Simulation summary

Calculations on the reaction O-H* + Sn(NMe2)4 → O-Sn(NMe2)3* + HNMe2 (first ligand exchange) on hydroxylated m-HfO2(-111) (2.3 terminal OH nm⁻², 2.3 bridging OH nm⁻²) (1.31 nm² surface cell) with transition-state theory on ωB97M-V//r²SCAN+rVV10 (remark: r2SCAN+rVV10 missed its lab check on barriers) yield a lg(k/s⁻¹), adsorbed state → TS, at 100 °C of 11.8, a lg(k/s⁻¹), adsorbed state → TS, at 200 °C of 12.0 and a lg(k/s⁻¹), adsorbed state → TS, at 300 °C of 12.2.
With r²SCAN+rVV10, we obtain for a Cl atom (in Cl2Si; bonded to Si) of reacted SiH2Cl2 (split into Cl2Si (on Rh) and 2 × H (on Rh)) on clean (111) surface of rhodium (coverage 1.01 × 10¹⁴ cm⁻²) (remark: other products may be lower) a Cl-Si bond distance of 2.05 angstrom and a height h above the top non-H atom of the adsorbate-free slab of 3.6 angstrom.
With RPBE//r²SCAN+rVV10, we obtain for the reaction Cl* + H* → HCl(g) (recombinative desorption) at the two atoms of one dimer (Si-Cl and Si-H) on otherwise clean Si(001)-(2×1) with one Sn substituent in the nearest equivalent top site unbonded to the site (2.36 nm² surface cell) (remark: r2SCAN+rVV10 missed its lab check on barriers; no saddle was found) an Ea of 2.27 eV.
Calculations on the reaction SiHCl(g) → SiHCl* (addition to dangling bonds; the Si atom bridges the two sites) at two neighbouring atoms of a step's edge (bare Si and bare Si) on otherwise hydrogen-terminated Si(001) 2x1 surface with non-rebonded SB-type steps (4.73 nm² surface cell) with r²SCAN+rVV10 yield a ZPE contribution to the overall reaction energy, from the separated reactants to the product of 0.11 eV.
With harmonic transition-state theory on r²SCAN+rVV10//rev-vdW-DF2, we obtain for BHN(CH3)2* dissociation to BN(CH3)2* + H* at the (110) surface of tungsten (remark: the same calculation in rev-vdW-DF2 missed its lab check on barriers) a base-10 logarithm of the forward reaction rate constant in s⁻¹ at 200 °C of 10.3, a base-10 logarithm of the forward reaction rate constant in s⁻¹ at 300 °C of 10.8, a base-10 logarithm of the forward reaction rate constant in s⁻¹ at 400 °C of 11.2 and a base-10 logarithm of the per-site reverse rate constant in s⁻¹ at 300 °C and unit coverages of 8.7.
Calculations on the reaction O-H* + Ru(EtCp)(NC4H4) → O-Ru(EtCp)* + pyrrole (Ru(EtCp)(NC4H4) = (ethylcyclopentadienyl)(pyrrolyl)ruthenium) at a full inhibitor layer of bis(dimethylamino)dimethylsilane (bound by SiMe2(NMe2)2 + H* → SiC4H12N* + C2H7N; 2.1 per nm²), less one molecule per cell, on amorphous SiO2 with 4.1 OH/nm² (1.45 nm² supercell) with optB88-vdW//r²SCAN+rVV10 (remark: not checked against measurements; one patch of a glass that a learned potential made; the reference layer relaxed to a lower form; the slab has a lower form) yield an adsorbed-product state energy with respect to the isolated reactants of -0.40 eV and a reaction energy between isolated reactants and isolated products of 0.82 eV.
Calculations on polar orthorhombic (Pca21) HfO2 with Al on 3.12% of the cation sites and F on 1.56% of the anion sites (zero external stress, random alloy modelled by one Hf31AlO63F SQS) with r²SCAN (remark: not checked against measurements) yield a Hill-averaged bulk modulus of 211 GPa and a polycrystalline shear modulus in the Hill approximation of 112 GPa.
Calculations on gaseous SiMe2Ph (name: dimethyl(phenyl)silicon) with binary-encounter-Bethe (BEB) theory on Hartree-Fock orbitals with an ωB97M-V threshold (remark: not checked against measurements) yield a maximum total EI cross section of 21.7 Å² and an electron energy at the peak of the ionisation cross section of 70 eV.
With r²SCAN + spin-orbit coupling + Boltzmann transport with a constant relaxation time, we obtain for Be12 Ta1 (I4/mmm) (structure optimized with r2SCAN) (remark: the same calculation in r2SCAN missed its lab check on Hall coefficients for a constant mean free path) an ordinary Hall effect (OHE) coefficient in a weak a-axis magnetic field at 295 K (negative for electrons) of 3.44 ×10⁻¹⁰ m³/C, a low-field ordinary Hall coefficient RH at 295 K for B ∥ c of 7.51 ×10⁻¹⁰ m³/C and an ordinary Hall coefficient R0 in the weak-field limit at 295 K, averaged over directions (negative for electron-like carriers) of 4.79 ×10⁻¹⁰ m³/C.
Calculations on surface-bound CH3O on silicon-terminated Mo3Si(110) with optB88-vdW//rev-vdW-DF2 (remark: the same calculation in rev-vdW-DF2 missed its lab check) yield a formation energy relative to CH4(g), H2O(g) and H2(g) of 0.10 eV.
With HISS, we obtain for N_O in amorphous In-Ga oxide (In:Ga = 1:5) (O site, originally CN = 3 with r(O–Ga) = 1.84, 1.84, 1.92 Å) (remark: a learned potential made the glass; not checked against measurements, and a related check on crystals missed; a single hole may be bound too weakly; one site in one model; includes a lasting rearrangement of the glass) an effective correlation energy U_eff of -0.04 eV.
Calculations on Ag on C's site in 3C-SiC (F-43m) (charge +3, no free-carrier scattering, 1e20 defects/cm³) with PBEsol (partly with r²SCAN force constants) + T-matrix and Boltzmann transport (remark: the same calculation in r2SCAN missed its lab check on dopants that give free carriers; the defect's scattering is probably a little low; from a small supercell, whose images affect the defect strongly) yield a phonon thermal conductivity at 200 K of 211 W/m·K, a phonon thermal conductivity at 400 K of 144 W/m·K and a phonon thermal conductivity at 600 K of 108 W/m·K.
With a collision-limit estimate on r²SCAN-D4//PBE0-D3(BJ) with Lindemann falloff, we obtain for the gas-phase reaction CH2CHCHCCCH2 → CH2CHCCCCH2 + H (remark: not checked against measurements) a log10(k_max / s⁻¹) at 300 °C in 100 Pa N2, with k_max an upper bound on the rate constant of -14.1.
With LAK on r²SCAN geometries, we obtain for an O atom (bonded to 2 Ga and 1 Zn; 3.53 Å from the defect) at interstitial H (charge -1; as H on metal; nearest metals Zn at 1.6 Å, Ga at 1.7 Å, Zn at 3.0 Å, Zn at 3.2 Å and Ga at 3.3 Å) in glassy InGaZnO4 (remark: such values missed their lab check; a learned potential made the glass; usually not the lowest form at this charge) a ¹⁷O quadrupolar coupling constant C_Q of 3.72 MHz.
With PBEsol, we obtain for randomly distributed H interstitials in Ir (Fm-3m) (5.8 defects per 100 lattice sites) a typical H–H nearest-neighbor distance of 3.46 angstrom, a typical shortest H–Ir distance for each H atom of 1.94 angstrom and a typical Ir–Ir nearest-neighbor distance of 2.69 angstrom.
With ωB97M-V/C-PCM//B3LYP-D4, we obtain for the aqueous cleavage of the Si-O bond of Si(OSiH3)F2-OSiH3 (a cluster model of SiO2) by H2F3⁻ (3 further explicit waters, etchant at 1 mol/L, associative path) (remark: this method missed its lab check; the change with temperature is unreliable) a log₁₀(k_TST/s⁻¹) per bond (80 °C, [etchant] = 1 M) of 4.6.
Calculations on the reaction O-H* + GaMe3 → O-GaMe2* + CH4 (first ligand exchange) on hydroxylated rutile SnO2(110) with 4.7 terminal OH and 4.7 bridging OH per nm² (1.29 nm² surface cell) with r²SCAN+rVV10 (remark: this method missed its lab check on barriers; a higher saddle may lie on the way; sensitive to the slab's thickness) yield an activation energy with respect to the adsorbed reactant of 0.44 eV, a ΔE‡ measured from the infinitely separated reactants of -0.43 eV, an Eb,rev referenced to the adsorbed products of 1.86 eV and an overall energy barrier including desorption (largest rise from any state to a later one) of 0.44 eV.
Calculations on the surface reaction MoO2I2(ads) + AlH2(ads) → AlH2I(ads) + MoO2I(ads) on Mo(110) with harmonic transition-state theory on optB88-vdW//rev-vdW-DF2 (remark: the same calculation in rev-vdW-DF2 missed its lab check on barriers; no saddle, and the path may rise further) yield a log10(kf/s⁻¹) at 200 °C, per site at unit coverages of 0.1, a log10(kf/s⁻¹) at 300 °C, per site at unit coverages of 2.1 and a log10(kf/s⁻¹) at 400 °C, per site at unit coverages of 3.6.
Calculations on the reaction [C2H3O2]* + Hf(NMe2)4 → NMe2* + [C2H3O2]Hf(NMe2)3* (Hf(NMe2)4 = tetrakis(dimethylamido)hafnium) at a full inhibitor layer of acetic acid (bound by AcOH → C2H3O2* + ½ H2; 7.6 per nm²), less one molecule per cell, on bare Ru(0001) (1.57 nm² cell, gas at 10 Pa) with transition-state theory on r²SCAN+rVV10 (remark: not checked against measurements; a product has no bond to the surface, and might desorb; with estimated vibrations) yield a log10 of the net rate per site in s⁻¹ at 150 °C, ignoring competing reactions of -21.2, a log10 of the net rate per site in s⁻¹ at 250 °C, ignoring competing reactions of -18.4 and a log10 of the net rate per site in s⁻¹ at 350 °C, ignoring competing reactions of -16.5.
With RPBE//rev-vdW-DF2, we obtain for the CH3C-covered Si-terminated TiSi(210) surface (cell axes b < c < a) (surface cell area 0.97 nm²) (remark: not checked against measurements) a mean formation energy per adsorbate at 1.0 per nm², against CH4(g) and H2(g) of 2.46 eV, a mean formation energy per adsorbate at 2.1 per nm², against CH4(g) and H2(g) of 2.47 eV, a mean formation energy per adsorbate at 3.1 per nm², against CH4(g) and H2(g) of 2.47 eV, a mean formation energy per adsorbate at 4.1 per nm², against CH4(g) and H2(g) of 2.47 eV, a mean formation energy per adsorbate at 5.1 per nm², against CH4(g) and H2(g) of 2.60 eV and a mean formation energy per adsorbate at 6.2 per nm², against CH4(g) and H2(g) of 2.72 eV.
Calculations on the gas-phase reaction Zn(iPr-fmd)2 → Zn(iPr-fmd) + iPr-fmd (iPr-fmd: N,N'-diisopropylformamidinato) with PBE0-D3(BJ) yield a Zn-N internuclear distance to the outgoing ligand in the undissociated reactant of 2.033 angstrom, a cumulative Wiberg-Mayer bond order of the leaving ligand to the remaining fragment of 0.49, a total Bader charge of the departing ligand in the reactant complex of -0.61 e and an electronic dissociation energy to unrelaxed fragments of 387 kJ/mol.
Calculations on the surface step SiFN(CH3)2(ads) → N(CH3)2(ads) + SiF(ads) on CsCl-structured RuSi(110) with mixed Ru/Si termination with harmonic transition-state theory on rev-vdW-DF2 (remark: this method missed its lab check on barriers) yield a base-10 logarithm of the forward reaction rate constant in s⁻¹ at 200 °C of 2.3, a base-10 logarithm of the forward reaction rate constant in s⁻¹ at 300 °C of 4.2, a base-10 logarithm of the forward reaction rate constant in s⁻¹ at 400 °C of 5.6 and a base-10 logarithm of the per-site reverse rate constant in s⁻¹ at 300 °C and unit coverages of 11.2.
With ωB97X-D3(BJ), we obtain for gaseous W(NH2)2⁺ (quartet, cation of: diamidotungsten) a W–N interatomic distance (central atom to ligand) of 1.885 angstrom and a bond angle ∠(N–W–N) of 131 deg.
Calculations on a ferroelectric o-phase (Pca21) Hf0.5Zr0.5O2 (111) layer between two grounded Ru (0001) contacts (6 cation planes thick, ordered alloy, hcp Ru strained to fit the film, abrupt single-domain model, polarization counted from cubic fluorite, polarized from bottom to top, with one O vacancy in the outermost layer at the bottom interface, one per 45 Å², neutral cell) with LDA on r²SCAN+rVV10 geometries (remark: not checked against measurements) yield a vacancy creation energy referred to O2 at 0 K, with no correction of 3.91 eV.